Computed values

1. Mg(H2PO4)2·4H2O (P-1), electrons: HSE06 + spin-orbit coupling absolute Seebeck coefficient S(T = 900 K) at doping level N = 1e+18 cm⁻³ -548 uV/K, absolute Seebeck coefficient S(T = 900 K) at doping level N = 1e+19 cm⁻³ -352 uV/K, absolute Seebeck coefficient S(T = 900 K) at doping level N = 1e+20 cm⁻³ -168 uV/K